Computed values

HSE06 run on monoclinic V5O6 in Cm, monoclinic finished: magnetization M = 0.09 μB/atom
r2SCAN+rVV10 run on rhombohedral Bi3InS6 in R3m, rhombohedral finished: magnetization M = 0.00 μB/atom
PBEsol run on RbNbO3 in Pm-3m finished: magnetization M = 0.00 μB/atom
revTPSS run on tetragonal Na2Ta7Nb2C9 in I4/mmm, tetragonal finished: magnetization M = 0.00 μB/atom
r2SCAN+rVV10 run on orthorhombic BaAl2Te4 in Fddd, orthorhombic finished: magnetization M = 0.00 μB/atom
r2SCAN run on tetragonal Ba3SiTe5 in P4/ncc, tetragonal finished: magnetization M = 0.00 μB/atom
r2SCAN run on hexagonal Ca2AlZr3N4 in P63/mmc, hexagonal (remark: the magnetic order is undecided) finished: magnetization M = 0.04 μB/atom
r2SCAN run on rhombohedral HfTaN3 in R-3, rhombohedral finished: magnetization M = 0.00 μB/atom
r2SCAN run on GeMoO4 in I41md finished: magnetization M = 0.33 μB/atom
r2SCAN run on rhombohedral MnB3 in R-3m, rhombohedral finished: magnetization M = 0.00 μB/atom
r2SCAN run on monoclinic BaInI3 in P21/c, monoclinic finished: magnetization M = 0.00 μB/atom
r2SCAN run on SrHf18C4N17 in C2/m finished: magnetization M = 0.00 μB/atom
r2SCAN run on tetragonal Rb2Zr2Nb5O10 in I4/mmm, tetragonal finished: magnetization M = 0.00 μB/atom
r2SCAN run on orthorhombic MnAlB4 in Pbam, orthorhombic finished: magnetization M = 0.00 μB/atom
HSE06 run on triclinic Cu7HfMo3O16(CO4) in P1, triclinic finished: magnetization M = 0.16 μB/atom
r2SCAN run on cubic TiTcSb in F-43m, cubic finished: magnetization M = 0.42 μB/atom
HSE06 run on cubic Tl2ZnO4 in Fd-3m, cubic finished: magnetization M = 0.00 μB/atom
r2SCAN run on tetragonal Sr15LaCr15PaO64 in P-4, tetragonal finished: magnetization M = 0.00 μB/atom
r2SCAN run on hexagonal RbMgSb in P63/mmc, hexagonal finished: magnetization M = 0.00 μB/atom
r2SCAN+U run on Rb2FeO4 in Pnma (remark: the magnetic order is undecided) finished: magnetization M = 0.00 μB/atom
r2SCAN run on rhombohedral Mn3Ge2 in R-3m, rhombohedral finished: magnetization M = 0.00 μB/atom
r2SCAN+rVV10 run on rhombohedral SrBi2Se4 in R-3m, rhombohedral finished: magnetization M = 0.00 μB/atom
r2SCAN run on orthorhombic Mn2Ir3Ga2 in Immm, orthorhombic finished: magnetization M = 0.00 μB/atom
r2SCAN run on trigonal Ti2Ag3C in P-3m1, trigonal finished: magnetization M = 0.00 μB/atom